In₂ThBr₆ in C2/c / r2SCAN and r2SCAN+rVV10 / electronic dielectric constant 4.99 / RI 2.23 / n_max − n_min 0.053 / normal-incidence reflectance below the band gap 0.145 / αel 38.8 Å³ per formula unit / frequency of the highest polar LO mode 192 cm-1
Ag₂PdF₄ in I4/mmm / HSE06 / electronic dielectric constant 2.93 / RI 1.71 / n_max − n_min 0.057 / normal-incidence reflectance below the band gap 0.069 / αel 9.82 Å³ per formula unit
Cs₂CrH₄F₁₀ in P2₁/c / r2SCAN+U and HSE06 / electronic dielectric constant 2.07 / ionic dielectric constant 3.20 / RI 1.44 / n_max − n_min 0.050 / normal-incidence reflectance below the band gap 0.032 / αel 15.6 Å³ per formula unit
YMnF₇ in P2₁/c / HSE06 / electronic dielectric constant 2.51 / RI 1.58 / n_max − n_min 0.010 / normal-incidence reflectance below the band gap 0.051 / αel 9.38 Å³ per formula unit